compound & space group & functional & volume [Å³ per atom] \\
\hline
RbCsGe$_2$F$_6$ & Pm & DFT-LDA & 18.4 \\